Computed values

At the DFT-r2SCAN level, a N atom occupying an O lattice site in tausonite (SrTiO3) shows a nitrogen Bader net charge at a total defect charge of +3 of -0.21 e, a nitrogen Bader net charge at a total defect charge of +2 of -0.56 e and a nitrogen Bader net charge at a total defect charge of -1 of -1.56 e.
According to LAK, N_i in an m-HfO2(010) stack between TiN(001) electrodes with 7.5 O/nm² in excess (in the electrode's outer plane at interface 1, 9.4×10¹³ per cm²) (remark: one site in one model) has a Bader charge of the N atom of -1.00 e.